Calculations on Ba2Pd4AuGe3 in P-4m2 with r²SCAN+SOC yield a mean density of states in a window of roughly ±0.4 eV centred on EF of 0.514 states/eV per atom.
With hybrid DFT (HSE06), we obtain for Bi at the Nb position (site 1 of 2) in Ta3Nb4N7 in I4/mmm (Bi doping level: 25%) a mean density of states in a window of roughly ±0.4 eV centred on EF of 0.319 states/eV per atom.
Calculations on Mo2Co3Pt4 in C2/m with DFT (PBEsol) yield a mean density of states in a window of roughly ±0.4 eV centred on EF of 0.923 states/eV per atom, a near-EF spin polarization of -36.40 %, a modulus of rigidity (Hill average) of 132.8 GPa, an E_Hill of 343.5 GPa, a Γ-point frequency of the computational cell's topmost phonon branch of 244.3 cm-1 and a largest local magnetic moment (spin contribution) of 1.293 μB.
With DFT (PBEsol), we obtain for neutral interstitial N in Y4GaN3 in P6_3/mmc (periodic cell with 48 atoms) a mean density of states in a window of roughly ±0.4 eV centred on EF of 0.293 states/eV per atom.
Calculations on a neutral Zn vacancy (9-fold site) in BaMg6Zn4 in P-6m2 (33-atom cell) with r²SCAN+SOC yield a mean density of states in a window of roughly ±0.4 eV centred on EF of 0.407 states/eV per atom.
Calculations on CaPdCd in Pnma with HSEsol yield a mean density of states in a window of roughly ±0.4 eV centred on EF of 0.356 states/eV per atom.
With OFR2, we obtain for Pb at the Ge position in scandium monogermanide (ScGe) in Pnma (Pb doping level: 12.5%) a mean density of states in a window of roughly ±0.4 eV centred on EF of 0.508 states/eV per atom.
Calculations on O substituting for As (site 7 of 8) in InAl3B4As8 in Cm (1 in 24) with hybrid DFT (HSE06) yield a mean density of states in a window of roughly ±0.4 eV centred on EF of 0.078 states/eV per atom.
Calculations on Ni3C in R-3c with OFR2 yield a mean density of states in a window of roughly ±0.4 eV centred on EF of 0.620 states/eV per atom.
Calculations on LaCoGeN in P4/nmm with r²SCAN+rVV10 yield a mean density of states in a window of roughly ±0.4 eV centred on EF of 0.435 states/eV per atom.
Calculations on O substituting for C (site 1 of 2) in Nb4AlC3 in P63/mmc (16.7% O) with AM05 yield a mean density of states in a window of roughly ±0.4 eV centred on EF of 0.396 states/eV per atom.
Calculations on Gd at the La position in LaY2Ni4Zn2 in C2/m (1 out of 4) with DFT (PBEsol) yield a mean density of states in a window of roughly ±0.4 eV centred on EF of 0.698 states/eV per atom, a near-EF spin polarization of -0.84 %, a net spin magnetisation per cell of 7.166 μB and a largest local magnetic moment (spin contribution) of 6.912 μB.
With DFT (r2SCAN), we obtain for Al substituting for Ni in Co2NiAg in P4/mmm (1 in 8) a mean density of states in a window of roughly ±0.4 eV centred on EF of 0.858 states/eV per atom, a near-EF spin polarization of -66.89 %, a net spin magnetisation per cell of 35.21 μB and a largest local magnetic moment (spin contribution) of 2.046 μB.
With DFT (PBEsol), we obtain for W at the Cu position in B2 PdCu in Pm-3m (1 out of 16) a mean density of states in a window of roughly ±0.4 eV centred on EF of 0.461 states/eV per atom.
With DFT (PBEsol), we obtain for Ni7SiAl8 in Fd-3m (pair in the far arrangement) a mean density of states in a window of roughly ±0.4 eV centred on EF of 0.341 states/eV per atom and an energy of the pair relative to the two isolated defects of 0.375 eV.
With optB86b-vdW, we obtain for Si at the Sb position in HgSbAs in P3m1 (1 out of 9) (remark: doubtful) a mean density of states in a window of roughly ±0.4 eV centred on EF of 0.304 states/eV per atom.
With hybrid DFT (HSE06), we obtain for Zn2Al3 in P-3m1 a mean density of states in a window of roughly ±0.4 eV centred on EF of 0.315 states/eV per atom.
With DFT (PBEsol), we obtain for Zn at the Ga position in In2GaSb3 in C2/m (1 out of 4) a mean density of states in a window of roughly ±0.4 eV centred on EF of 0.393 states/eV per atom.
With r²SCAN+SOC, we obtain for a neutral Pt vacancy defect in Zr2PtGa3 in P6_3/mmc (periodic cell with 36 atoms) a mean density of states in a window of roughly ±0.4 eV centred on EF of 0.738 states/eV per atom.
With optB88-vdW, we obtain for a neutral Si vacancy (next to 8 Mo and 2 Ta) in TaMo4Si3 in C2/c (32-atom cell) a mean density of states in a window of roughly ±0.4 eV centred on EF of 0.643 states/eV per atom.
Calculations on Hf substituting for Sc in ScNi2Ge2 in I4/mmm (1 in 5) with DFT (r2SCAN) yield a mean density of states in a window of roughly ±0.4 eV centred on EF of 0.659 states/eV per atom.
With vdW-DF-C09, we obtain for Rh3CuAl4 in Pmmm a mean density of states in a window of roughly ±0.4 eV centred on EF of 0.361 states/eV per atom.
With DFT (PBEsol), we obtain for Ti at the Zr position in ZrTaV2Ge2 in P4mm (1 out of 4) a mean density of states in a window of roughly ±0.4 eV centred on EF of 0.508 states/eV per atom.
Calculations on Sn at the Ru position in B2 ruthenium aluminide (1 out of 16) with optB88-vdW yield a mean density of states in a window of roughly ±0.4 eV centred on EF of 0.622 states/eV per atom.
Calculations on SnGe3 in Cmcm with SG4 yield a mean density of states in a window of roughly ±0.4 eV centred on EF of 0.073 states/eV per atom.
Calculations on SrZn2GaGe in Fmm2 with MS-PBEl yield a mean density of states in a window of roughly ±0.4 eV centred on EF of 0.239 states/eV per atom.
With DFT (r2SCAN), we obtain for In substituting for Au in Ca4AuGa3 in Pmm2 (1 in 4) a mean density of states in a window of roughly ±0.4 eV centred on EF of 0.601 states/eV per atom.
With DFT (PBEsol), we obtain for a neutral Ga vacancy defect in Ba3In3Ga2 in P6_3/mmc (periodic cell with 32 atoms) a mean density of states in a window of roughly ±0.4 eV centred on EF of 0.555 states/eV per atom.
With DFT (r2SCAN), we obtain for a neutral Ga-on-Si antisite (site 3 of 3) in Sr2Pt3GaSi4 in P-4m2 (30-atom cell) a mean density of states in a window of roughly ±0.4 eV centred on EF of 0.348 states/eV per atom.
Calculations on Li at the Zn position in YSc2Pd4Zn in R-3m (1 out of 4) with DFT (r2SCAN) yield a mean density of states in a window of roughly ±0.4 eV centred on EF of 0.577 states/eV per atom.
Calculations on Sc8As3Se4 in C2/m with hybrid DFT (HSE06) yield a mean density of states in a window of roughly ±0.4 eV centred on EF of 0.368 states/eV per atom.
Calculations on Co6NiCu3 in P3m1 with HISS yield a mean density of states in a window of roughly ±0.4 eV centred on EF of 0.273 states/eV per atom, a near-EF spin polarization of -17.04 % and a largest local magnetic moment (spin contribution) of 2.175 μB.